Calculated properties

r²SCAN gives VWMoMn (F-43m) a magnitude of the spin contribution to the vanadium magnetic moment in the presence of SOC of 1.44 μ_B, a magnitude of the spin contribution to the tungsten magnetic moment in the presence of SOC of 0.48 μ_B, a magnitude of the spin contribution to the molybdenum magnetic moment in the presence of SOC of 0.40 μ_B, a magnitude of the spin contribution to the manganese magnetic moment in the presence of SOC of 2.47 μ_B and a spin contribution to the total magnetic moment with SOC of 0.56 μB per formula unit.